Simulation summary

Q: What does r²SCAN+rVV10 give for the ligand transfer F* + Hacac → acac* + HF, which hands acac to a top La atom (originally bonded to 9 F) on (0001) LaF₃ surface (A = 1.33 nm² per surface cell) (remark: other bonds change too)?
A: The interatomic O-La distance in the activated complex (bond made by the reaction) is 2.38 angstrom, the interatomic H-F distance in the activated complex (bond made by the reaction) is 0.97 angstrom, the hydrogen-oxygen distance in the transition-state geometry, for the bond that breaks is 1.93 angstrom, the fluorine-lanthanum distance in the transition-state geometry, for the bond that breaks is 3.78 angstrom and the lower bound on the magnitude of the transition-state imaginary frequency is 499 1/cm.